[r2SCAN+rVV10] BaPo2 (I4/mcm): density = 7.40 g/cm³, energy above competing phases = 28 meV/atom, cohesive energy = 3.60 eV/atom
[r²SCAN] monoclinic CrMo3N4 (Pm): volume = 9.7 Å³ per atom
[r2SCAN+rVV10] rhombohedral MnNbS3 (R32): largest altermagnetic splitting = 0.39 eV, mean altermagnetic splitting = 0.063 eV, lead of the best altermagnetic order over the best other = 5.4 meV per magnetic atom
[r²SCAN] MoFeNi6 (P-6m2): net magnetic moment = 0.77 μB per atom